First-principles data

Task: estimate the GGA-PBE result for a neutral hafnium vacancy (V<sub>Hf</sub>) (site 2 of 2) in Hf<sub>3</sub>ZrO<sub>8</sub> in I-42m (24-site supercell).
Answer: mean outward shift of the defect site's first shell of neighbours 0.148 Å and largest shift of a host atom 0.191 Å

Task: estimate the GGA-PBE result for a neutral platinum-on-cobalt antisite defect (Pt<sub>Co</sub>) in PtCoO<sub>2</sub> delafossite (28-site supercell).
Answer: mean outward shift of the defect site's first shell of neighbours 0.097 Å and largest shift of a host atom 0.098 Å